DFT results

DFT-HSE06 gives NaTl2VBr6 (space group R-3) a calculated E_g^dir of 2.50 eV and a calculated energy gap including spin-orbit interaction of 2.34 eV. DFT-r2SCAN gives In6Ir4La (space group I-42m) a 5d-projected local density of states at the Fermi level per eV per lanthanum atom of 0.52, a 4f-projected local density of states at the Fermi level per eV per lanthanum atom of 0.11, a 5d-projected local density of states at the Fermi level per eV per iridium atom of 0.54, a 5s-projected local density of states at the Fermi level per eV per indium atom of 0.047 and a 5p-projected local density of states at the Fermi level per eV per indium atom of 0.50. DFT-r2SCAN predicts that Ag3Pd2Sr (space group P6/mmm) has a bulk modulus B of 89 GPa. r2SCAN+rVV10 gives MnTb7I12 (space group R-3) an effective mass of electrons of 3.80 m0.